First-principles data

| crystal | symmetry | case | theory | remark | result |
|---|---|---|---|---|---|
| quartz (silicon(IV) oxide) | P3_221, #154 | nitrogen interstitial, charge-state-specific ground-state geometry | DFT-HSE06 | the supercell may bias an open shell's anisotropy; not checked against measurements | change in formation energy at a hydrostatic volume change of -1.5% (charge 0) 35 meV; change in formation energy at a hydrostatic volume change of +1.5% (charge 0) -30 meV; change in formation energy at -2% biaxial strain in the (001) plane (charge 0) 100 meV; change in formation energy at +2% biaxial strain in the (001) plane (charge 0) -67 meV; change in formation energy at -1% strain under uniaxial stress along [100] in the most favourable orientation (charge 0) 6 meV; change in formation energy at +1% strain under uniaxial stress along [100] in the most favourable orientation (charge 0) -33 meV |
| wet-chemical oxidation of the Ge-Ge bond in a Ge(GeH3)2(OH)-GeH3 cluster representing germanium by aqueous HO2⁻ | - | concerted oxidation with 3 additional explicit waters, etchant concentration 1 mol L⁻¹ | ωB97M-V/C-PCM//B3LYP-D4 | this method missed its lab check; the change with temperature is unreliable; ωB97M-V's barriers for Ge and SiGe are far above those from measured etch rates | log10 of the Eyring rate per bond in s⁻¹ (80 °C, 1 mol/L of etchant) 1.7 |
| unsupported (100) nanosheet comprising 6 cationic layers of orthorhombic Pca21-ZrO2 | - | [001] polar axis, added O coverage of 2 per 26 Å² on each face, bound as peroxide | r²SCAN+rVV10 | not checked against measurements; rough | energy of a triplet state above the singlet 3.4 eV |
| abstraction TiF4(g) + H(g) → TiF3(g) + HF(g) | - | - | ωB97M-V//ωB97X-D3(BJ) | this method missed its lab check on activation energies | activation enthalpy at 298 K (from separated reactants, doublet path) 78.5 kJ/mol |
| In-Ga-Zn oxide (amorphous, 4:2:3 metal atomic ratio) | - | O atom (bonded to 1 Ga and 3 Zn; 3.73 Å from the defect) at an O vacancy (charge +2; the missing O was bonded to 2 In, 1 Ga and 1 Zn; nearest metals Ga at 2.0 Å, In at 2.1 Å, In at 2.5 Å, Zn at 2.6 Å and Zn at 3.2 Å) | HSE06 on r²SCAN geometries | such values missed their lab check; a learned potential made the glass | quadrupole coupling C_Q of ¹⁷O 3.55 MHz |
| amorphous InGaZnO4 with a low mass density of 5.24 g cm⁻³ | - | O atom (neighbours In at 2.09 Å (which has 4 O), Zn at 2.13 Å (5 O), In at 2.14 Å (4 O), Zn at 2.15 Å (4 O); 3.6 Å from the defect) at an O vacancy (charge +1; the missing O was bonded to 1 In, 1 Ga and 1 Zn; nearest metals In at 1.8 Å, Zn at 2.1 Å, Ga at 2.8 Å, In at 3.0 Å and Ga at 3.3 Å) | DFT-r2SCAN | not checked against measurements; a learned potential made the glass; this form is never the stable one in HSE06 | isotropic ¹⁷O hyperfine coupling -55.9 MHz; principal ¹⁷O hyperfine value (smallest in size) -45.4 MHz; principal ¹⁷O hyperfine value (middle in size) -45.8 MHz; principal ¹⁷O hyperfine value (largest in size) -76.4 MHz |
| the gas-phase ligand exchange Ru(C2H5)Cp(CO)2 + Al(CH3)3 → Ru(CH3)Cp(CO)2 + Al(C2H5)(CH3)2 | - | - | ωB97X-D3(BJ) | - | transition-state entropy at 298 K and 1 bar (relative to the separated reactants, singlet path, step 1 of 2) -215.2 J/(mol K); zero-point contribution to the transition-state enthalpy (relative to the separated reactants, singlet path, step 1 of 2) 8.6 kJ/mol |
| In-Ga-Zn oxide (amorphous, 2:1:1 metal atomic ratio) | - | O atom (bonded to 1 In, 1 Ga and 1 Zn at 1.89 to 2.12 Å), quenched sample no. 3, free of defects | DFT-r2SCAN | such values missed their lab check; a learned potential made the glass | quadrupole coupling C_Q of ¹⁷O 6.54 MHz; field-gradient asymmetry η 0.20 |
| C2H4* on Rh(211) | - | slab cell with a surface area of 1.07 nm² | r²SCAN+rVV10//rev-vdW-DF2 | a forced packing, past saturation; the slab's lower magnetic state isn't used | mean adsorption energy per adsorbate (negative if bound) (7.5 per nm²) -1.03 eV |
| aluminum-doped wurtzite Ga0.75Sc0.25N (50% of cation sites) | - | stress-free, Al24Sc12Ga12N48 SQS supercell, one configuration | DFT-HSE06 | not checked against measurements | lattice constant a 3.238 Å; lattice constant c 5.067 Å |
| Ag at the Σ13 (320)[001] symmetric tilt grain boundary in fcc Cu | - | substituting for Cu, 1.45 solute atoms per nm² | r²SCAN + Landauer transport | this method missed its lab check on pure metals' clean boundaries; may not be converged | specific resistance added to the clean boundary's 0.019 fΩ m²; specific resistance 0.136 fΩ m²; mean electron reflection probability 13.7 %; Landauer conductance per area 1.005 ×10¹⁵ S/m² |
| zinc blende AlN with Y on 41.7% of the cation sites | - | stress-free, one quasi-random Al28Y20N48 cell | r²SCAN+rVV10 | not checked against measurements | lattice constant a 4.716 Å |
| alpha-germanium(II) selenide | - | chromium-on-germanium substitution | DFT-HSE06 | this charge state isn't settled | distance from the Cr atom to its nearest neighbour, Se (charge +1) 2.50 Å; displacement of the Cr atom from the lattice site (charge +1) 0.79 Å; distance from the Cr atom to its nearest neighbour, Se (charge 0) 2.55 Å; displacement of the Cr atom from the lattice site (charge 0) 0.73 Å; distance from the Cr atom to its nearest neighbour, Se (charge -2) 2.58 Å; displacement of the Cr atom from the lattice site (charge -2) 0.94 Å |
| gas-phase oxygen transfer CoCp(CO) + N2O → CoOCp(CO) + N2 | - | - | ωB97X-D3(BJ) | - | Hirshfeld charge on the Co in the first reactant 0.15 e; N-O distance (reacting bond in the second reactant) 1.18 Å; N-O Mayer bond order (reacting bond in the second reactant) 1.74; Hirshfeld charge on the N at the reaction site in the second reactant 0.22 e |
| fragmentation of adsorbed CCHCHCHCHC into CHCHCHC and CHC adspecies on Si-terminated TiSi2(111), Strukturbericht C54 | - | - | harmonic transition-state theory on RPBE//rev-vdW-DF2 | the barrier may be far too high, as the path may not begin at the reactant's lowest pose | log10 of the forward rate constant in s⁻¹ (200 °C) 1.7; log10 of the forward rate constant in s⁻¹ (300 °C) 3.7; log10 of the forward rate constant in s⁻¹ (400 °C) 5.2 |
| third transition state in the aqueous cleavage of the Si-O bond of Si(OSiH3)3-OH (a cluster model of SiO2) by NH2OH (by its O) | - | 3 further explicit waters, etchant at 1 mol/L, associative path; at this point: Si-O breaks | ωB97M-V/SMD//B3LYP-D4 | - | Si-O Wiberg bond order (bond to the leaving group) 0.21; intrinsic atomic orbital charge on the central Si 1.88 e; intrinsic atomic orbital charge on the leaving O -0.73 e |
| hydroxylated monoclinic HfO2(-111), with 2.3 terminal OH and 2.3 bridging OH per nm² | - | gain peak (mostly the symmetric C-H stretch of CH3 bonded to N; the lower in wavenumber of 2 such) in the infrared difference spectrum (after less before, reacting groups only, field normal to the surface, 20 cm-1 line width) of the step O-H* + SiMe2(NMe2)2 → O-SiMe2(NMe2)* + HNMe2, 1.3 nm² cell | r²SCAN+rVV10 | not checked against measurements; the product may have lower forms | infrared intensity gained (per cell, as that of one line of the same height) 25 km/mol |
| N2H4 on an unpassivated Si(100) wafer surface, p(2×2) with buckled dimers | - | coverage 0.85 × 10¹⁴ cm⁻², molecular state | RPBE-D3//r²SCAN+rVV10 | the same calculation in r2SCAN+rVV10 missed its lab check; at best metastable, as a reacted form is lower in r2SCAN+rVV10 | adsorption energy (negative if bound) -1.58 eV |
| substitutional N_O defect at the (110) 180° domain wall of Pca2_1 Hf0.5Zr0.5O2 | - | with the tetragonal pattern reversed and the polar layers in register, cations ordered in planes that alternate along c, charge -1, defect at (0.25, 0.75, 0.25) of the non-polar parent's cell, 3-fold O site, one defect per 74 Å² of wall, wall moving with oxygen crossing the cation plane | LDA on r²SCAN+rVV10 geometries | not checked against measurements; depends on the cell's width; uncorrected for its images' field, which can attract the wall | barrier for the wall to step through the defect (easier direction) 0.240 eV; barrier for the wall to step through the defect (harder direction) 0.315 eV; highest overall climb for the wall to pass the defect (easier direction) 0.335 eV; highest overall climb for the wall to pass the defect (harder direction) 0.335 eV |
| F⁺ fragment ion production via e⁻ + HfF4(PH3) → HfF3(PH3) + F⁺ + 2e⁻ in the gas phase | - | - | r²SCAN-D4//ωB97X-D3(BJ) | not checked against measurements | thermochemical threshold energy at 0 K 24.43 eV |
| InGaZnO4 (R3m) with Zr on 6.25% of the Zn sites (7.7×10²⁰ cm⁻³) | - | crystal with Ga and Zn in separate layers, periodic array of neutral dopants, at the undoped r2SCAN lattice, no spin-orbit coupling | LAK on r²SCAN geometries | not checked against measurements | band velocity relative to the undoped band's (corrected for the array's band folding, at the Fermi surface) 0.99; spectral weight kept by the unfolded band (at the Fermi surface) 98 %; share of the band on Zr (at the Fermi surface) 0.5 %; share of the band on the replaced atom before doping (at the Fermi surface) 0.5 % |
| bare a-Al2O3 surface | - | C atom (in C2H6Al; bonded to 3 H and Al) of reacted AlMe2Cl (split into C2H6Al (on Al and O) and Cl (on Al)), coverage 0.90 × 10¹⁴ cm⁻² | HSE06 ΔSCF on r²SCAN+rVV10 geometries | not checked against measurements; one small patch, and a learned potential made the glass; other products may be lower | core-level C 1s binding-energy shift (relative to C bonded to 3 H and Al in gaseous AlMe2Cl) -0.31 eV |
| gas-phase release of a singly charged bromine cation from BiBr2⁺ to form BiBr | - | - | ωB97M-V//ωB97X-D3(BJ) | not checked against measurements | dissociation energy at 0 K 5.74 eV |
| bond scission of adsorbed CH3CO that gives CH2CO* and H* on ruthenium (10-15) | - | - | rev-vdW-DF2 | not checked against measurements | reaction energy (each species adsorbed separately) -0.27 eV |